Fe-substituted 2H-WS2 (P63/mmc, 4.17% of W replaced, N_Fe = 7.7×10²⁰ cm⁻³), bulk layered crystal, periodic array of neutral dopants, at the undoped r2SCAN+rVV10 lattice, lowest competing form, site symmetry m
functional: r2SCAN+rVV10
remark: not checked against measurements
energy relative to the preferred form with site symmetry -6m2: 0.090 eV
average Fe nearest-neighbor distance: 2.373 angstrom
shortest Fe nearest-neighbor distance: 2.294 angstrom
longest bond length around Fe: 2.556 angstrom
displacement of the Fe atom from its ideal lattice site: 0.21 angstrom
magnetic moment per dopant atom: 2 μB